Simulation summary

When Cs2MgICl3 (Immm) is calculated with r²SCAN (remark: doubtful: the cell and its end members may not have kept one structure), the mixing enthalpy with respect to I4/mmm Cs2MgCl4 and I4/mmm Cs2MgI4 is 67.04 meV per atom.